According to r²SCAN, Zr$_{3}$Ga$_{5}$ intermetallic (Cmcm) has a work of adhesion to Cu(001) by r2SCAN of 2.43 J/m², an energy of the interface with Cu(001) by r2SCAN of 0.86 J/m² and a wetting ratio with Cu(001) by r2SCAN of 0.697.
According to r²SCAN, Zr$_{5}$GaSn$_{3}$ intermetallic (P6$_{3}$/mcm) has a work of adhesion to Cu(001) by r2SCAN of 2.41 J/m².